HSEsol gives NaCl-type thulium(II) telluride (4f states included as valence states) a shear modulus (isotropic average) of 28.6 GPa, an isotropic Young's modulus of 69.6 GPa, a Poisson coefficient ν in the isotropic approximation of 0.216, a stiffness matrix element C11 of 104 GPa, a stiffness matrix element C12 of 9.5 GPa and a stiffness matrix element C13 of 9.5 GPa. Experiment gives it a C11 of 102 GPa and a C12 of 6 GPa.
SCAN gives cubic sodium chlorate a calculated direct band gap of 6.34 eV.